With RPBE on r2SCAN+rVV10 geometries, we obtain for a (001)-oriented SrRuO3/P4mm-PbTiO3/SrRuO3 heterostructure with SrO-terminated electrodes under short-circuit boundary conditions (17 cation planes thick, ending in TiO2, cubic perovskite SrRuO3 strained to fit the film, abrupt single-domain model, with Hf in place of all the outermost cations at its top interface) (remark: not checked against measurements; sensitive to spin; a band edge is near the Fermi level in r2SCAN+rVV10, so carriers may spill into the film; carriers spilled into the film in r2SCAN+rVV10, so barriers and fields reflect a pinned band edge, not the interface) a difference between the polarities in the two interfaces' mean electron barrier (polarized up minus down) of 0.44 eV.
With RPBE on r2SCAN+rVV10 geometries, we obtain for the Mo/o-Hf0.5Zr0.5O2/Mo stack in short circuit ((001)-oriented Pca2_1 film, (110)-oriented metal) (8 cation planes thick, ordered alloy, bcc Mo strained to fit the film, abrupt single-domain model, polarization counted from cubic fluorite, with 1/2 O removed and 1/2 N added for each outermost cation at its top interface) (remark: not checked against measurements) a difference between the polarities in the two interfaces' mean electron barrier (polarized up minus down) of 0.02 eV and an energy difference between the polarities (polarized up minus down) of -0.05 J/m².
With PBEsol on r2SCAN+rVV10 geometries, we obtain for a tetragonal P4mm PbTiO3(001) ferroelectric capacitor with Pt(001) electrodes under short-circuit boundary conditions (17 cation planes thick, ending in TiO2, fcc Pt strained to fit the film, abrupt single-domain model, with Zr in place of all the outermost cations at its top interface) (remark: not checked against measurements; a band edge is near the Fermi level in r2SCAN+rVV10, so carriers may spill into the film) a difference between the polarities in the two interfaces' mean electron barrier (polarized up minus down) of 0.83 eV.
Calculations on the TiN/o-Hf0.5Zr0.5O2/TiN stack in short circuit ((001)-oriented Pca2_1 film, Ti-terminated (111) electrodes) (8 cation planes thick, ordered alloy, rock-salt TiN strained to fit the film, abrupt single-domain model, polarization counted from cubic fluorite, with 1/6 O added for each outermost cation at its top interface) with PBEsol on r2SCAN+rVV10 geometries (remark: not checked against measurements; sensitive to spin) yield a difference between the polarities in the two interfaces' mean electron barrier (polarized up minus down) of 0.18 eV.
With RPBE on r2SCAN+rVV10 geometries, we obtain for the Ru/o-Hf0.5Zr0.5O2/Ru stack in short circuit ((111)-oriented Pca2_1 film, (0001)-oriented metal) (6 cation planes thick, ordered alloy, hcp Ru strained to fit the film, abrupt single-domain model, polarization counted from cubic fluorite, with 1/2 N added for each outermost cation at its top interface) (remark: not checked against measurements) a difference between the polarities in the two interfaces' mean electron barrier (polarized up minus down) of -0.05 eV and an energy difference between the polarities (polarized up minus down) of -0.37 J/m².
With RPBE on r2SCAN+rVV10 geometries, we obtain for the W/o-Hf0.5Zr0.5O2/W stack in short circuit ((001)-oriented Pca2_1 film, (110)-oriented metal) (8 cation planes thick, ordered alloy, bcc W strained to fit the film, abrupt single-domain model, polarization counted from cubic fluorite, with 1/2 O added and 1/2 H added for each outermost cation at its top interface) (remark: not checked against measurements) a difference between the polarities in the two interfaces' mean electron barrier (polarized up minus down) of -0.16 eV and an energy difference between the polarities (polarized up minus down) of 0.11 J/m².
Calculations on a short-circuited Al(111)/wurtzite Al0.67Sc0.33N(0001)/Al(111) capacitor (8 cation planes thick, ordered alloy with zigzag chains of the rarer cation, fcc Al strained to fit the film, abrupt single-domain model, with 1/3 F added for each outermost cation at its top interface) with TASK on r2SCAN+rVV10 geometries (remark: not checked against measurements; an electrode reconstructed) yield a difference between the polarities in the two interfaces' mean electron barrier (polarized up minus down) of -0.73 eV.
Calculations on a short-circuited Pt(111)/wurtzite Al0.67Sc0.33N(0001)/Pt(111) capacitor (8 cation planes thick, ordered alloy with zigzag chains of the rarer cation, fcc Pt strained to fit the film, abrupt single-domain model, with 1/3 N removed and 1/3 O added for each outermost cation at its top interface) with TASK on r2SCAN+rVV10 geometries (remark: not checked against measurements) yield a difference between the polarities in the two interfaces' mean electron barrier (polarized up minus down) of -0.52 eV.